Computed values

* ScTi₄In₅ in P4/mmm, #123, (101) surface, thickness t = 11.9 Å: MACE-MPA-0 (machine-learned potential) surface energy per unit area 1.3 J/m²
* SrAuZn₂Sn in I4mm, #107, (100) surface, thickness t = 4.4 Å: r2SCAN+SOC (remark: doubtful: it includes the strain energy of another functional's geometry) surface energy per unit area 0.8 J/m²
* Pt₄Pd₃ in Immm, #71, (010) surface, thickness t = 7.8 Å: LDA (remark: doubtful: it includes the strain energy of another functional's geometry) surface energy per unit area 2.5 J/m²
* TbTi₂Ga₄ in I4/mmm, #139, (101) surface, thickness t = 4.2 Å: PBEsol surface energy per unit area 1.5 J/m²